First-principles data

Formula, Space group, Functional, net spin moment [μ_B/atom]
V5ReN4 (vanadium rhenium nitride), P-6m2, r²SCAN, 0.00
CsIrSe2 (cesium iridium selenide), P-3m1, r²SCAN, 0.00
Mn2TeO6, P312, r²SCAN, 0.00
La7B2N9, P3, r2SCANh, 0.00